formula	space group	case	method	4ph percentage of the scattering rate of heat-carrying modes
Cu₂(PO₄)F	C2/c	at a temperature of 300 K	r²SCAN	22